Task: estimate the r²SCAN result for Y<sub>3</sub>Fe<sub>2</sub>Si<sub>3</sub> (Cmcm).
Answer: magnetization M 0.0 μB/atom